Computed values

formula & symmetry & method & remark & ω_max(Γ) [cm⁻¹] \\
\hline
BaCuZnAl & R3m & SevenNet-0 (machine-learned potential) & without LO-TO splitting & 256 \\